Calculated properties

Cd$_{2}$AlIn$_{3}$O$_{8}$ (#166); DFT-PBE (remark: doubtful); reciprocal of the direction-averaged inverse hole effective mass: 1.605 m_0
Ag$_{2}$In$_{2}$GeS$_{6}$ (#9); DFT-PBEsol; reciprocal of the direction-averaged inverse hole effective mass: 0.932 m_0